DFT results

[WC] Pb2SrTe3 in P-3m1, trigonal: cell volume per atom = 34.4 Å^3/atom